With r²SCAN, we obtain for Ti6AuBi [Pm-3, #200] a mean Bader charge on titanium atoms of 0.69 e, a mean Bader charge on gold atoms of -2.52 e and a mean Bader charge on bismuth atoms of -1.63 e.

With r²SCAN, we obtain for HfTa2Ga [Cmcm, #63] a mean Bader charge on hafnium atoms of 1.34 e, a mean Bader charge on tantalum atoms of 0.11 e and a mean Bader charge on gallium atoms of -1.55 e.

Calculations on Ba2MgAu3Zn4 [P-4m2] with r²SCAN yield a mean Bader charge on barium atoms of 1.27 e, a mean Bader charge on magnesium atoms of 1.36 e, a mean Bader charge on gold atoms of -1.16 e and a mean Bader charge on zinc atoms of -0.10 e.

Calculations on Ti5Zn2C3 [R-3m, #166] with r²SCAN yield a mean Bader charge on titanium atoms of 1.55 e, a mean Bader charge on zinc atoms of -0.89 e and a mean Bader charge on carbon atoms of -2.00 e.

With r²SCAN, we obtain for FrPoF6 [R-3m] a mean Bader charge on francium atoms of 0.98 e, a mean Bader charge on polonium atoms of 3.05 e and a mean Bader charge on fluorine atoms of -0.67 e.

With r²SCAN, we obtain for Hf4SnSi [P4/mcc] a mean Bader charge on hafnium atoms of 0.81 e, a mean Bader charge on tin atoms of -1.41 e and a mean Bader charge on silicon atoms of -1.83 e.

With r²SCAN, we obtain for Sc2GaSi2 [P4/mbm] a mean Bader charge on scandium atoms of 1.47 e, a mean Bader charge on gallium atoms of -0.37 e and a mean Bader charge on silicon atoms of -1.28 e.

Calculations on Ni10Ga3Al3 [Pm] with r²SCAN yield a mean Bader charge on nickel atoms of -0.67 e, a mean Bader charge on gallium atoms of 0.25 e and a mean Bader charge on aluminum atoms of 1.97 e.

With r2SCAN+rVV10, we obtain for CsLaCuCl5 [C2/c] a mean Bader charge on cesium atoms of 0.88 e, a mean Bader charge on lanthanum atoms of 2.10 e, a mean Bader charge on copper atoms of 0.68 e and a mean Bader charge on chlorine atoms of -0.73 e.

Calculations on Y5Ga2Sn [I4/mcm, #140] with r²SCAN yield a mean Bader charge on yttrium atoms of 1.39 e, a mean Bader charge on gallium atoms of -2.13 e and a mean Bader charge on tin atoms of -2.47 e.

Calculations on Sr4Au3Zn [Pmm2, #25] with r²SCAN yield a mean Bader charge on strontium atoms of 1.32 e, a mean Bader charge on gold atoms of -1.47 e and a mean Bader charge on zinc atoms of -0.87 e.

Calculations on BeCdSn2As4 [I-42m, #121] with r2SCAN+rVV10 yield a mean Bader charge on beryllium atoms of 1.57 e, a mean Bader charge on cadmium atoms of 0.52 e, a mean Bader charge on tin atoms of 0.83 e and a mean Bader charge on arsenic atoms of -0.94 e.

Calculations on Sc3TiAs4 [Cmmm, #65] with r²SCAN yield a mean Bader charge on scandium atoms of 1.65 e, a mean Bader charge on titanium atoms of 1.55 e and a mean Bader charge on arsenic atoms of -1.62 e.

Calculations on Cs2ZnRu(CN)6 [Fm-3m, #225] with r²SCAN yield a mean Bader charge on cesium atoms of 0.92 e, a mean Bader charge on zinc atoms of 1.44 e, a mean Bader charge on ruthenium atoms of 1.06 e, a mean Bader charge on carbon atoms of 0.80 e and a mean Bader charge on nitrogen atoms of -1.52 e.

Calculations on hydromagnesite (Mg5(CO3)4(OH)2·4H2O) with r2SCAN+rVV10 yield a mean Bader charge on magnesium atoms of 1.78 e, a mean Bader charge on hydrogen atoms of 0.62 e, a mean Bader charge on carbon atoms of 2.40 e and a mean Bader charge on oxygen atoms of -1.37 e.

Calculations on CaCu2Sn [P63/mmc, #194] with r²SCAN yield a mean Bader charge on calcium atoms of 1.42 e, a mean Bader charge on copper atoms of -0.49 e and a mean Bader charge on tin atoms of -0.43 e.